First-principles data

* wurtzite ZnO with 1 Be for Zn in 16 formula units, stress-free, space group Pm: r²SCAN+rVV10 (remark: not checked against measurements; the wurtzite cell's phonons weren't tested) smallest unit cell dimension 3.191 Å, median cell edge length 3.192 Å, longest unit-cell edge 5.156 Å, volume per formula unit 22.75 Å³, greatest distance of any atom from its ideal site 1.31 Å